DFT results

When a Fe interstitial defect in monoclinic Pd₉Ba₂Sb₃ [C2/c] is calculated with DFT-r2SCAN, the V(host + one Fe atom) − V(host) is 19.8 Å^3 and the difference in total cell magnetic moment (with minus without one interstitial Fe atom) is 3.56 μ_B.